DFT results

interstitial O in amorphous InGaZnO4 (cooled at 3 K/ps), at a site where it rests at charge 0 as a peroxide ion, with O bonded to Ga at 2.04 Å, Zn at 2.13 Å, In at 2.27 Å, and O bonded to In at 2.16 Å, In at 2.20 Å; HSE (remark: a learned potential made the glass; not checked against measurements, and a related check on crystals missed; a single hole may be bound too weakly; one site in one model; includes a lasting rearrangement of the glass); transition level below conduction band (0/-1): 0.16 eV; transition level above valence band (0/-1): 2.33 eV
interstitial O in amorphous In-Zn-O with an In/Zn atomic ratio of 1/3, at a site where it rests at charge 0 as a peroxide ion, with O bonded to Zn at 1.98 Å, In at 2.18 Å, and O bonded to Zn at 1.94 Å, Zn at 2.08 Å, In at 2.27 Å; HSE (remark: a learned potential made the glass; not checked against measurements, and a related check on crystals missed; a single hole may be bound too weakly; one site in one model); transition level below conduction band (-1/-2): 1.07 eV; transition level above valence band (-1/-2): 1.01 eV